First-principles data

- CdBeTe2 (P41212): derived from a search for surface states (r²SCAN+rVV10) semi-local surface gap normalised to the bulk value, E_g,surf/E_g,bulk 100 %
- Ca2BeSb2 (I-42d): r²SCANh calculated smallest valence-to-conduction band separation at the same k-point 1.29 eV, calculated E_g (with SOC) 0.71 eV, density 4.24 g/cc, energy relative to competing phases -18 meV atom⁻¹
- D024 HfPd3 (P63/mmc): r²SCAN K_0 196 GPa
- ScPt2In (P63/mmc): r²SCAN K_0 151 GPa
- La3Th2Si3C (P63/mcm), (30-31) slab: r²SCAN (remark: perhaps lowered by a distortion) surface energy γ 1.01 J/m²
- TlGe52Bi (R3m), (10-14) slab: r²SCAN surface energy γ 1.07 J/m²
- Fe7Rh2Ga (P4/mmm): GGA-PBEsol G 90 GPa, elastic modulus 234 GPa
- Co2Pt3O8 (R-3m): a learned potential, on slabs that it relaxed and DFT didn't ⟨γ⟩_Wulff (MLIP-relaxed slabs, not DFT-relaxed) 0.81 J/m², percentage area of the dominant form in the equilibrium habit, from slabs optimised with a machine-learned interatomic potential and not DFT 63 %, flatness of the equilibrium crystal shape from slabs relaxed with a machine-learning potential rather than DFT 3.12, equilibrium crystal shape (ECS) elongation from MLFF-relaxed slabs without DFT relaxation 1, ECS sphericity from MLFF-relaxed slabs without DFT relaxation 0.71
- LiCaB10 (Cmmm): r²SCAN density 2.29 g/cc, atomization energy per atom 5.73 eV/atom, density of states at the Fermi level 0.078 per eV per atom
- Na2HgGeS4 (I-4): HSE calculated band-gap energy 2.94 eV
- LaHfTaO6 (Pmn21), spin polarization neglected: HSE calculated band-gap energy 4.85 eV
- LaNiGe (P4/nmm): r²SCAN ΔH_f -0.71 eV/atom